First-principles data

Task: estimate the r2SCAN+rVV10 result for Cs2CaCdP2 (space group P-4m2).
Answer: volume 31.0 Å3/atom

Q: What does r2SCAN shifted to the HSE06 gap give for CaCO3 (space group Pnma)?
A: The E_onset (direct absorption, α = 1/μm) is 7.38 eV, the calculated absorption onset energy minus bandgap is 0.48 eV, the E_onset (direct absorption, α = 10/μm) is 8.44 eV, the absorption coefficient at 589 nm from direct transitions is 0.00 per μm and the theoretical maximum power conversion efficiency of a 0.5 μm thick solar cell from direct absorption is 0.0 %.